Computed values

| formula | case | theory | remark | result |
|---|---|---|---|---|
| adsorbed SiI2N(CH3)2 on Si-terminated tetragonal WSi2(112) | - | r2SCAN+rVV10//rev-vdW-DF2 | the same calculation in rev-vdW-DF2 missed its lab check | formation energy (against CH4(g), NH3(g), SiH4(g), HI(g) and H2(g)) -1.96 eV |
| a-In2O3:O_i | at a site where it rests at charge 0 as a peroxide ion, with O bonded to In at 2.21 Å, In at 2.45 Å, In at 2.57 Å, and O bonded to In at 2.18 Å, In at 2.23 Å, Fermi level at the conduction band minimum, against ½O2 | DD-PBE0 | a learned potential made the glass; not checked against measurements, and a related check on crystals missed; one site in one model | formation energy (charge 0) 0.26 eV; formation energy (charge -2) -1.14 eV |